DFT results

Crystal	Space group	System	Functional	V/N [A^3/atom]
AsCl$_{5}$	C2/m	at 1 GPa	PET-OMAD-S+D3(BJ) (machine-learned potential)	23.4
AgSbH6	P4/mmm	P4/mmm order with 67% unlike pairs	PET-OMat-S (machine-learned potential)	13.2
cubic ZrMgF$_{6}$	-	-	DFT-PBEsol	15.9
CaPdCl6	R-3m	-	rev-vdW-DF2	28.4